First-principles data

[r2SCAN] YSc4O (Cmcm), Ta substituting for Y (TaY), 1 in 4: length of lattice vector a = 4.997 angstrom, lattice constant b = 15.33 angstrom, c = 6.377 angstrom, average distance from the dopant site to its 11 nearest neighbors = 3.144 angstrom, relative change in volume per atom = -3.436 %
[r2SCAN] FeCoAs (P31m): length of lattice vector a = 6.018 angstrom, c = 3.577 angstrom
[r2SCAN] Co5GeSi4 (P4/m): length of lattice vector a = 6.415 angstrom, c = 2.615 angstrom, mass density = 7.401 g/cc, average nearest-neighbour interatomic distance = 2.355 angstrom, minimum interatomic distance = 2.319 angstrom
[r2SCAN] Y5Sc3Sb8 (R-3m): length of lattice vector a = 8.623 angstrom, c = 21.04 angstrom
[r2SCAN] In6P4AsSb (C2): length of lattice vector a = 6.053 angstrom, lattice constant b = 18.10 angstrom, c = 6.049 angstrom
[r2SCAN] MgPbSSe (P2/m), Sb substituting for Se, 1 in 8: length of lattice vector a = 7.055 angstrom, lattice constant b = 4.021 angstrom, c = 7.172 angstrom, average distance from the dopant site to its 6 nearest neighbors = 2.945 angstrom, relative change in volume per atom = 1.654 %
[r2SCAN] Ca2Rh2As (P-1), Bi substituting for As, 1 in 6: length of lattice vector a = 5.640 angstrom, lattice constant b = 5.640 angstrom, c = 7.682 angstrom, average distance from the dopant site to its 4 nearest neighbors = 2.700 angstrom, relative change in volume per atom = 2.003 %
[r2SCAN] Ca2RhZn3 (R-3m): length of lattice vector a = 5.390 angstrom, c = 13.34 angstrom
[r2SCAN] Pb3SnSeTe3 (R3m): length of lattice vector a = 4.528 angstrom
[r2SCAN] RhSbS (P213), Cl substituting for S (ClS), 25% Cl: length of lattice vector a = 6.123 angstrom, average distance from the dopant site to its 4 nearest neighbors = 2.608 angstrom, relative change in volume per atom = 2.762 %
[r2SCAN] Na2CaSnBr6 (R3), Hg substituting for Na (HgNa) (site 2 of 2), 1 in 6: length of lattice vector a = 7.449 angstrom, c = 20.15 angstrom, average distance from the dopant site to its 6 nearest neighbors = 3.160 angstrom, relative change in volume per atom = 1.494 %
[r2SCAN] Al4N2PAs (P3m1), C substituting for As (CAs), 1 in 4: length of lattice vector a = 3.448 angstrom, c = 11.38 angstrom, average distance from the dopant site to its 4 nearest neighbors = 1.931 angstrom, relative change in volume per atom = -5.373 %
[r2SCAN] Ca2PdAl3 (P63/mmc), Sr substituting for Ca (SrCa), 1 in 12: length of lattice vector a = 5.616 angstrom, c = 8.915 angstrom, average distance from the dopant site to its 16 nearest neighbors = 3.331 angstrom, relative change in volume per atom = 0.966 %
[r2SCAN] La2Pd3RuGe4 (P-4m2): length of lattice vector a = 4.302 angstrom, c = 10.35 angstrom
[r2SCAN] Sr2Pt4PdGa3 (P-4m2), Cd substituting for Ga (8-fold site), 1 in 12: length of lattice vector a = 4.209 angstrom, c = 11.08 angstrom, average distance from the dopant site to its 8 nearest neighbors = 2.861 angstrom, relative change in volume per atom = 0.579 %
[r2SCAN] Ta4FeZn (P4/mcc): length of lattice vector a = 6.192 angstrom, c = 5.055 angstrom
[r2SCAN] TaNbMo4P6 (P-6m2), Sb substituting for P (SbP) (next to 3 Mo and 3 Ta), 1 in 18: length of lattice vector a = 3.278 angstrom, c = 19.55 angstrom, average distance from the dopant site to its 6 nearest neighbors = 2.665 angstrom, relative change in volume per atom = 1.882 %
[r2SCAN] La3Rh2PtSn3 (P-62m): length of lattice vector a = 7.584 angstrom, c = 4.205 angstrom, mass density = 9.305 g/cc, average nearest-neighbour interatomic distance = 2.935 angstrom, minimum interatomic distance = 2.831 angstrom
[r2SCAN] Sr2Cu3Ga4Ge (P-4m2): length of lattice vector a = 4.234 angstrom, c = 10.67 angstrom
[PBEsol] Pd2AgCu3, (101) film, about 8 Å thick ({310} on the underlying cubic axes): length of lattice vector a = 3.000 angstrom, lattice constant b = 9.358 angstrom, average nearest-neighbour interatomic distance = 2.537 angstrom, distance between the outermost atomic planes = 7.310 angstrom
[r2SCAN] MoN (P3m1), Cd substituting for Mo, 1 in 18: length of lattice vector a = 2.874 angstrom, c = 2.859 angstrom, average distance from the dopant site to its 6 nearest neighbors = 2.328 angstrom, relative change in volume per atom = 1.512 %
[r2SCAN] SiO2 (P1): length of lattice vector a = 4.918 angstrom, lattice constant b = 7.086 angstrom, c = 7.094 angstrom
[HSE06] CaLa2HfO6 (R3), Sb substituting for Hf (SbHf), 1 in 4: length of lattice vector a = 5.924 angstrom, c = 14.75 angstrom, average distance from the dopant site to its 6 nearest neighbors = 2.137 angstrom, relative change in volume per atom = 0.244 %
[HSE06] Ba3La4O9 (R3): length of lattice vector a = 6.347 angstrom, c = 27.03 angstrom
[HSE06] double perovskite MgLa2GeO6, Pt substituting for Ge (PtGe), 1 in 4: length of lattice vector a = 5.545 angstrom, c = 13.33 angstrom, average distance from the dopant site to its 6 nearest neighbors = 1.988 angstrom, relative change in volume per atom = 1.369 %
[r2SCAN] rosiaite-type PbSb2O6: length of lattice vector a = 5.318 angstrom, c = 5.405 angstrom, mass density = 6.857 g/cc, average nearest-neighbour interatomic distance = 2.062 angstrom, mean Sb–neighbor distance (6 nearest neighbors) = 1.998 angstrom; vs measured: a = 5.298, c = 5.375 Å (hexagonal, X-ray diffraction)
[r2SCAN] V5Rh4Pd (P4/mmm): length of lattice vector a = 2.702 angstrom, c = 18.49 angstrom
[r2SCAN] Fe3Co4NiB4 (Cmm2): length of lattice vector a = 4.141 angstrom, lattice constant b = 7.208 angstrom, c = 7.065 angstrom
[HSE06] M-type LuTaO4, Pd substituting for Lu (PdLu), 1 in 4: length of lattice vector a = 6.848 angstrom, lattice constant b = 10.95 angstrom, c = 4.982 angstrom, average distance from the dopant site to its 8 nearest neighbors = 2.388 angstrom, relative change in volume per atom = -0.355 %
[r2SCAN] RhPdCu6 (P4/mmm): length of lattice vector a = 3.651 angstrom, c = 7.360 angstrom
[PBEsol] TiCr3C2Si2 (P3m1), Cl substituting for C (ClC) (next to 3 Cr and 3 Ti), 1 in 8: length of lattice vector a = 2.923 angstrom, c = 12.04 angstrom, average distance from the dopant site to its 6 nearest neighbors = 2.273 angstrom, relative change in volume per atom = 2.836 %
[PBEsol] Ba5Au2Bi (Fmmm): length of lattice vector a = 12.49 angstrom, lattice constant b = 12.51 angstrom, c = 15.22 angstrom